## V2MnO7 (C2), element: Mg
derived from the filling of voids (a learned potential's choice of filling) results
capacity on filling it with Mg: 183 mAh/g